{"compound": "a-InGaZnO4 cooled at a rate of 3 × 10¹² K/s", "system": "O atom (bonded to 1 In, 1 Ga and 1 Zn; to 2 Ga and 1 Zn without the defect; 3.03 Å from the defect) at an O vacancy (charge 0; the missing O was bonded to 1 In, 1 Ga and 1 Zn; nearest metals In at 1.7 Å, Zn at 2.0 Å, Ga at 2.1 Å, Zn at 2.8 Å and Ga at 3.1 Å)", "method": "LAK on r2SCAN geometries", "remark": "such values missed their lab check; a learned potential made the glass; it may ionize in a larger cell", "C_Q(¹⁷O) [MHz]": 5.27}